r²SCAN predicts that tetragonal Ni7MnAs2Te2 (space group I4/mmm) has a plasma frequency of 4.65 eV, a square root of the mean-square Fermi velocity of 5.30 ×10⁵ m/s, a ρ0 × λ of 13.4 ×10⁻¹⁶ Ω m², a minimum plasma frequency of 2.35 eV, a ħω_p (max) of 5.44 eV and a ρλ product along the best axis of 10.0 ×10⁻¹⁶ Ω m². r²SCAN predicts that tetragonal Pt5MnNb4 (space group P4/mmm) has a plasma frequency of 4.85 eV, a square root of the mean-square Fermi velocity of 5.93 ×10⁵ m/s, a ρ0 × λ of 13.7 ×10⁻¹⁶ Ω m², a minimum plasma frequency of 2.77 eV, a ħω_p (max) of 5.61 eV and a ρλ product along the best axis of 10.6 ×10⁻¹⁶ Ω m². r²SCAN predicts that tetragonal In2PtNiMg2Li2 (space group P-4m2) has a plasma frequency of 6.67 eV, a square root of the mean-square Fermi velocity of 9.00 ×10⁵ m/s, a ρ0 × λ of 10.3 ×10⁻¹⁶ Ω m², a minimum plasma frequency of 6.34 eV, a ħω_p (max) of 6.83 eV and a ρλ product along the best axis of 9.82 ×10⁻¹⁶ Ω m². r²SCAN gives monoclinic PtPd2V (space group P2_1/m) a plasma frequency of 3.14 eV, a square root of the mean-square Fermi velocity of 2.81 ×10⁵ m/s, a ρ0 × λ of 15.7 ×10⁻¹⁶ Ω m², a minimum plasma frequency of 2.24 eV, a ħω_p (max) of 4.04 eV and a ρλ product along the best axis of 10.7 ×10⁻¹⁶ Ω m².